First-principles data

CH3C(O)CHCCH2 adsorbed on Sc/Si-terminated ScSi(010) (axes c < a < b) was studied in rev-vdW-DF2 (remark: this method missed its lab check on binding energies; the program warned about an electronic state), where its free energy of adsorption with harmonic vibrational contributions at 200 °C and 10 Pa equals -2.23 eV, its free energy of adsorption with harmonic vibrational contributions at 300 °C and 10 Pa equals -1.93 eV and its free energy of adsorption with harmonic vibrational contributions at 400 °C and 10 Pa equals -1.63 eV. Within r²SCAN+rVV10//rev-vdW-DF2, AlH(CH3)Cl on Al/Rh-terminated RhAl(110) (remark: the same calculation in rev-vdW-DF2 missed its lab check on binding energies) is found to have a free energy of adsorption with harmonic vibrational contributions at 200 °C and 10 Pa of -1.66 eV, a free energy of adsorption with harmonic vibrational contributions at 300 °C and 10 Pa of -1.39 eV and a free energy of adsorption with harmonic vibrational contributions at 400 °C and 10 Pa of -1.13 eV. Within rev-vdW-DF2, CH3CHCO adsorbed on Co(0001) (remark: this method missed its lab check on binding energies) is found to have a free energy of adsorption with harmonic vibrational contributions at 200 °C and 10 Pa of -0.28 eV, a free energy of adsorption with harmonic vibrational contributions at 300 °C and 10 Pa of 0.00 eV and a free energy of adsorption with harmonic vibrational contributions at 400 °C and 10 Pa of 0.27 eV. adsorbed SiH3Cl on Si-terminated tetragonal WSi2(112) was studied in optB88-vdW//rev-vdW-DF2 (remark: the same calculation in rev-vdW-DF2 missed its lab check on binding energies), where its free energy of adsorption with harmonic vibrational contributions at 200 °C and 10 Pa equals 0.68 eV, its free energy of adsorption with harmonic vibrational contributions at 300 °C and 10 Pa equals 0.89 eV and its free energy of adsorption with harmonic vibrational contributions at 400 °C and 10 Pa equals 1.10 eV. Within rev-vdW-DF2, Al(CH3CH(CH2)CH3)2Br adsorbed on Al-terminated Al3Ta(110) (remark: this method missed its lab check on binding energies; some starts fell apart, so it may be short-lived) is found to have a free energy of adsorption with harmonic vibrational contributions at 200 °C and 10 Pa of -0.24 eV, a free energy of adsorption with harmonic vibrational contributions at 300 °C and 10 Pa of 0.06 eV and a free energy of adsorption with harmonic vibrational contributions at 400 °C and 10 Pa of 0.36 eV. adsorbed CH3I on Si-terminated C54-TiSi2(111) was studied in rev-vdW-DF2 (remark: this method missed its lab check on binding energies), where its free energy of adsorption with harmonic vibrational contributions at 200 °C and 10 Pa equals 0.56 eV, its free energy of adsorption with harmonic vibrational contributions at 300 °C and 10 Pa equals 0.78 eV and its free energy of adsorption with harmonic vibrational contributions at 400 °C and 10 Pa equals 1.00 eV. Within optB88-vdW//rev-vdW-DF2, atomic Zn adsorbed on Rh(111) (remark: the same calculation in rev-vdW-DF2 missed its lab check on binding energies) is found to have a free energy of adsorption with harmonic vibrational contributions at 200 °C and 10 Pa of -0.68 eV, a free energy of adsorption with harmonic vibrational contributions at 300 °C and 10 Pa of -0.48 eV and a free energy of adsorption with harmonic vibrational contributions at 400 °C and 10 Pa of -0.28 eV. Si-terminated HfSi(210) (lattice constants b < c < a) with adsorbed SiH3I was studied in optB88-vdW//rev-vdW-DF2 (remark: the same calculation in rev-vdW-DF2 missed its lab check on binding energies; some starts fell apart, so it may be short-lived), where its free energy of adsorption with harmonic vibrational contributions at 200 °C and 10 Pa equals -0.63 eV, its free energy of adsorption with harmonic vibrational contributions at 300 °C and 10 Pa equals -0.37 eV and its free energy of adsorption with harmonic vibrational contributions at 400 °C and 10 Pa equals -0.11 eV. HBr adsorbed on Al-terminated γ-TiAl(110) was studied in optB88-vdW//rev-vdW-DF2 (remark: the same calculation in rev-vdW-DF2 missed its lab check on binding energies), where its free energy of adsorption with harmonic vibrational contributions at 200 °C and 10 Pa equals 0.68 eV, its free energy of adsorption with harmonic vibrational contributions at 300 °C and 10 Pa equals 0.88 eV and its free energy of adsorption with harmonic vibrational contributions at 400 °C and 10 Pa equals 1.08 eV. AlBr3 on W(110) was studied in RPBE//rev-vdW-DF2 (remark: the same calculation in rev-vdW-DF2 missed its lab check on binding energies; a pose with a barely broken bond is lower; some starts fell apart, so it may be short-lived), where its free energy of adsorption with harmonic vibrational contributions at 200 °C and 10 Pa equals -0.23 eV, its free energy of adsorption with harmonic vibrational contributions at 300 °C and 10 Pa equals 0.03 eV and its free energy of adsorption with harmonic vibrational contributions at 400 °C and 10 Pa equals 0.28 eV. Within r²SCAN+rVV10//rev-vdW-DF2, C6H6 on CsCl-type RuSi(110) terminated by both Ru and Si (remark: the same calculation in rev-vdW-DF2 missed its lab check on binding energies) is found to have a free energy of adsorption with harmonic vibrational contributions at 200 °C and 10 Pa of 0.42 eV, a free energy of adsorption with harmonic vibrational contributions at 300 °C and 10 Pa of 0.68 eV and a free energy of adsorption with harmonic vibrational contributions at 400 °C and 10 Pa of 0.92 eV. Within r²SCAN+rVV10//rev-vdW-DF2, Al(CH3)2Cl on Ni(111) (remark: the same calculation in rev-vdW-DF2 missed its lab check on binding energies; a bond is so stretched that an adsorbate may be little more than its pieces; a pose with a barely broken bond is lower; some starts fell apart, so it may be short-lived) is found to have a free energy of adsorption with harmonic vibrational contributions at 200 °C and 10 Pa of -0.54 eV, a free energy of adsorption with harmonic vibrational contributions at 300 °C and 10 Pa of -0.27 eV and a free energy of adsorption with harmonic vibrational contributions at 400 °C and 10 Pa of -0.01 eV. Within r²SCAN+rVV10//rev-vdW-DF2, CuCl on Cu(111) (remark: the same calculation in rev-vdW-DF2 missed its lab check on binding energies) is found to have a free energy of adsorption with harmonic vibrational contributions at 200 °C and 10 Pa of -1.76 eV, a free energy of adsorption with harmonic vibrational contributions at 300 °C and 10 Pa of -1.53 eV and a free energy of adsorption with harmonic vibrational contributions at 400 °C and 10 Pa of -1.30 eV. Within optB88-vdW//rev-vdW-DF2, MoCl3 on Mo(110) (remark: the same calculation in rev-vdW-DF2 missed its lab check on binding energies; some starts fell apart, so it may be short-lived) is found to have a free energy of adsorption with harmonic vibrational contributions at 200 °C and 10 Pa of -3.38 eV, a free energy of adsorption with harmonic vibrational contributions at 300 °C and 10 Pa of -3.09 eV and a free energy of adsorption with harmonic vibrational contributions at 400 °C and 10 Pa of -2.81 eV. Co(CO)4 on the Si-terminated (111) surface of CoSi2 was studied in optB88-vdW//rev-vdW-DF2 (remark: the same calculation in rev-vdW-DF2 missed its lab check on binding energies), where its free energy of adsorption with harmonic vibrational contributions at 200 °C and 10 Pa equals -0.28 eV, its free energy of adsorption with harmonic vibrational contributions at 300 °C and 10 Pa equals 0.02 eV and its free energy of adsorption with harmonic vibrational contributions at 400 °C and 10 Pa equals 0.33 eV. CO adsorbed on the (010) surface of NiSi with mixed Ni/Si termination (lattice parameters b < a < c) was studied in r²SCAN+rVV10//rev-vdW-DF2 (remark: the same calculation in rev-vdW-DF2 missed its lab check on binding energies), where its free energy of adsorption with harmonic vibrational contributions at 200 °C and 10 Pa equals -0.21 eV, its free energy of adsorption with harmonic vibrational contributions at 300 °C and 10 Pa equals 0.01 eV and its free energy of adsorption with harmonic vibrational contributions at 400 °C and 10 Pa equals 0.24 eV.